Q: What does r2SCAN on HSE06 geometries give for the La–Lu complex (La_Hf–Lu_Hf) in baddeleyite-type hafnia (charge -1, spin 1/2, about C1 symmetry, nucleus: Hf with 7 O at 2.01 to 2.32 Å, 2.07 Å from the atom with the most spin) (remark: this charge is never the stable one; the isotropic part lacks core polarization)?
A: The ¹⁷⁷Hf Fermi contact hyperfine interaction is -21.0 MHz and the ¹⁷⁷Hf anisotropic hyperfine parameter b (A∥ = a + 2b) is -0.95 MHz.